DFT results

CsSbO2 (space group C2/c) by HSE06@PBE -> calculated band-gap energy 3.4 eV
Cs4BiNbBr4Cl8 (space group C2/m) by r2SCAN meta-GGA -> calculated band-gap energy 0.4 eV